First-principles data

formula  symmetry  case  functional  remark  result
trigonal ordered SnS1.5Te0.5  P3m1, no. 156  neutral interstitial Sn, supercell of 24 atoms  DFT (LDA)  -  average DOS within approximately ±0.4 eV of the Fermi level 0.325 states/eV per atom
hexagonal beta-CuCNS  -  Bi substitutional on S, substituted fraction x = 1/8  OFR2  doubtful  net spin magnetic moment per cell 0.187 Bohr magnetons; largest single-site spin moment (m_max) 0.047 Bohr magnetons
rhombohedral Zr3La4O12  R-3, no. 148  -  hybrid DFT (HSE06)  -  calculated largest energy gap near the Fermi level 5.549 eV; calculated energy gap between occupied and unoccupied states 5.549 eV
hexagonal Sn2Ta(11-20) surface  P6_222, no. 180  slab thickness = 8.9 Å  hybrid DFT (HSE06)  doubtful: it includes the strain energy of another functional's geometry  E_surf 1.22 J m⁻²
Ag4RuY5  -  (101) slab, around 10 Å in thickness, indices relative to the ordered structure's axes, outermost Ag exchanged for Cu  rev-vdW-DF2  -  average DOS within approximately ±0.2 eV of the Fermi level 0.908 states/eV per atom
Zr3VTe8  R-3m  -  PBEsol+DMFT  -  maximum long-time d-shell magnetic moment in the paramagnetic phase 1.951 Bohr magnetons; largest instantaneous d-electron local moment 2.502 Bohr magnetons; quasiparticle mass enhancement 2.523
tetragonal Sn5InY8  I-4, no. 82  neutral missing Y atom (site 1 of 2), supercell of 28 atoms  DFT (r2SCAN)  doubtful: the average over energy may be far from the value at the Fermi level itself, and can even change the other way  average DOS within approximately ±0.4 eV of the Fermi level 0.548 states/eV per atom
monoclinic InSc6YN8  C2/m, no. 12  C substitutional on N (next to 4 Sc and 2 Y), substituted fraction x = 1/16  OFR2  doubtful: it includes the strain energy of another functional's geometry  substitution energy E_sub 4.06 eV